First-principles data

We ran TASK on KHo₂CuSe₄ [Cmcm, No. 63] (remark: 4f levels left out) and found that its calculated excess of the least direct gap over the band gap in TASK is 0.12 eV.

When AgCdInSe₃ [Cm, No. 8] is calculated with TASK, the calculated excess of the least direct gap over the band gap in TASK is 0.00 eV.

We ran TASK on ZrSn₂O₆ [P4₂/mnm, No. 136] and found that its calculated excess of the least direct gap over the band gap in TASK is 0.00 eV.

We ran TASK on Ba2NbN3 [C2/c] and found that its calculated excess of the least direct gap over the band gap in TASK is 0.02 eV.

When rutile SnO₂ [P4₂/mnm, No. 136] is calculated with TASK, the calculated excess of the least direct gap over the band gap in TASK is 0.00 eV.

When K₂TeO₃ [P3̄, No. 147] is calculated with TASK, the calculated excess of the least direct gap over the band gap in TASK is 0.20 eV.

We ran TASK on CuCdAlS₃ [C222₁, No. 20] and found that its calculated excess of the least direct gap over the band gap in TASK is 0.00 eV.

We ran TASK on RbNaCd₃O₄ [Cm, No. 8] and found that its calculated excess of the least direct gap over the band gap in TASK is 0.00 eV.

We ran TASK on Mg₂Al₂S₅ [P3̄m1, No. 164] and found that its calculated excess of the least direct gap over the band gap in TASK is 0.59 eV.

When Mg₂ZnP₂ [P3m1, No. 156] is calculated with TASK, the calculated excess of the least direct gap over the band gap in TASK is 0.47 eV.

When zinc-blende GaAs [F4̄3m, No. 216] is calculated with TASK, the calculated excess of the least direct gap over the band gap in TASK is 0.00 eV.

When In₃GaO₆ [R3̄, No. 148] is calculated with TASK, the calculated excess of the least direct gap over the band gap in TASK is 0.09 eV.